Task: estimate the PBEsol result for Au1 Cu3 In1 Sb1 (R3m, No. 160).
Answer: formation energy 0.0 eV/atom

Task: estimate the HSE06+D3(BJ) result for Bi1 Sb5 Se6 Te3 (Cm, No. 8) (remark: doubtful: it includes the strain energy of another functional's geometry).
Answer: formation energy -0.2 eV/atom

Q: What does r²SCAN give for Pt4B (R-3m)?
A: The formation energy is -0.2 eV/atom.

Q: What does PBEsol give for Al1 Fe1 Mn1 Mo1 V1 (R3m, No. 160)?
A: The formation energy is -0.3 eV/atom.

Task: estimate the r²SCAN result for θ-Al2Cu (I4/mcm, No. 140).
Answer: formation energy -0.2 eV/atom
As measured, it has a formation enthalpy of -9.75 kcal/mol, or -0.141 eV/atom (298 K).

Q: What does SevenNet-0+D3(BJ) (machine-learned potential) give for a sheet of CaBi2S4 (R-3m) (1 layer)?
A: The formation energy is -1.0 eV/atom.

Q: What does r2SCAN+rVV10 give for a sheet of Mo2 S1 Te3 (Pmn21, No. 31) (1 ML)?
A: The formation energy is -0.4 eV/atom.

Q: What does PBEsol give for Co3 Fe1 Ni6 Pt2 V4 (C2, No. 5)?
A: The formation energy is -0.2 eV/atom.